* Si(110), with one H on each top Si atom versus amorphous HfO2 with 6.7 OH per nm², initial uptake of MoO2Cl2 after the inhibitor butanethiol (100 Pa; a layer with a one-molecule gap in each cell wherever it stays), precursor gas at 10 Pa: transition-state theory on HSE06-D3(BJ)//r2SCAN+rVV10 (no better than guessing on published processes) (remark: r2SCAN+rVV10 missed its lab check on sticking probabilities; first steps on ideal surfaces, not a film's selectivity; one patch of a glass that a learned potential made; this approach missed its lab check on selectivity; uptake on H-terminated Si(110) is rough) log10 of the uptake rate on H-terminated Si(110) over that on HfO2 (250 °C) -7.5, log10 of the uptake rate on H-terminated Si(110) over that on HfO2 (400 °C) -6.7